Calculated properties

r2SCAN with spin-orbit coupling predicts that NaLaGeSe4 (Ama2) has a Rashba parameter at the conduction band minimum (r2SCAN) of 0.03 eV Å and a ΔE_valley (VBM, r2SCAN) of 0.000 meV.

r2SCAN with spin-orbit coupling predicts that stannite Cu2HgGeS4 (I-42m) has a Rashba parameter at the conduction band minimum (r2SCAN) of 0.07 eV Å, a r2SCAN-calculated Rashba SOC parameter α of the VB edge of 0.17 eV Å and a ΔE_valley (VBM, r2SCAN) of 0.000 meV.

r2SCAN with spin-orbit coupling gives RbAl3Te5 (Cm) a Rashba parameter at the conduction band minimum (r2SCAN) of 0.24 eV Å, a r²SCAN single-axis weight of the spin polarisation at the bottom of the conduction band of 73 %, an overall single-axis fraction of the CBM spin texture (r2SCAN) of 73 % and a ΔE_valley (VBM, r2SCAN) of 0.000 meV.

r2SCAN with spin-orbit coupling predicts that In2AsSeBr (Pmn2_1) has a Rashba parameter at the conduction band minimum (r2SCAN) of 0.20 eV Å, a r²SCAN single-axis weight of the spin polarisation at the bottom of the conduction band of 99 %, an overall single-axis fraction of the CBM spin texture (r2SCAN) of 99 % and a ΔE_valley (VBM, r2SCAN) of 0.000 meV.